First-principles data

ωB97X-D3(BJ) predicts that gaseous SiBrI3⁻ (doublet, anion of: bromotriiodosilane) has a lowest Hirshfeld spin population among the iodine atoms of 0.08 and a maximum Hirshfeld net spin (α − β) at any one iodine centre of 0.28. ωB97X-D3(BJ) gives gaseous SiClI3⁻ (doublet, anion of: chlorotriiodosilane) a lowest Hirshfeld spin population among the iodine atoms of 0.08 and a maximum Hirshfeld net spin (α − β) at any one iodine centre of 0.27.